First-principles data

formula & symmetry & method & remark & electron effective mass [m0] \\
\hline
Sc₂SSeTe & P2₁/m, monoclinic & rVV10 & - & 0.73 \\
AuInSTe & Cc & DFT (PBEsol) & - & 0.26 \\
Al$_{3}$BN$_{2}$P$_{2}$ & P$\bar{4}$m2 & BEEF-vdW & doubtful & 0.44 \\
Rb$_{5}$K$_{3}$S$_{4}$ & Pm & optB88-vdW & - & 0.30 \\
Sn$_{3}$TeSe$_{5}$ & R3 & MGGAC & - & 0.34 \\
cuprous hexafluorophosphate & Fm$\bar{3}$m & DFT (PBEsol) & - & 0.55 \\
AlIn$_{3}$Si$_{2}$S$_{2}$ & C2 & mBEEF & - & 0.13 \\
MgSn$_{3}$O$_{4}$ & I4mm & MVS & doubtful & 0.29 \\
Mg$_{3}$Hg$_{2}$SSe$_{4}$ & R3m & HISS & - & 0.14 \\
Hf$_{2}$PdTe$_{3}$Se$_{3}$ & R3 & r2SCAN+rVV10 & doubtful: the gap is so narrow that the bands may be inverted & 0.53 \\
In$_{2}$Al$_{3}$Sb$_{5}$ & I$\bar{4}$m2 & DFT (PBEsol) & - & 0.05 \\
lithium hexafluorotantalate & C2/m & r2SCAN meta-GGA & doubtful & 7.39 \\